DFT results

## YInSc2B2N6 [Cm]
r2SCAN results
B-site bond length averaged over the 6 nearest neighbours: 2.060 Å

## Y4BNS2 [P2/m]
r2SCAN results
B-site bond length averaged over the 6 nearest neighbours: 2.574 Å

## BAl6Sb3As4 [C2/m]
r2SCAN results
B-site bond length averaged over the 6 nearest neighbours: 2.563 Å